Task: estimate the DFT-r2SCAN result for the (11-20) face of Mo2Zn3Ga in #194.
Answer: surface energy 1.75 J/m2

Q: What does r2SCAN+rVV10 give for MgIn2As2Se2S2 in P-3m1?
A: The formation energy is -0.73 eV/atom.

Q: What does DFT-r2SCAN give for the (302) face of magnesium gallate (MgGa2O4) in #62?
A: The surface energy is 1.43 J/m2.

Q: What does DFT-r2SCAN give for B22P3S4 in R-3m?
A: The shear modulus is 57 GPa and the Young's modulus is 134 GPa.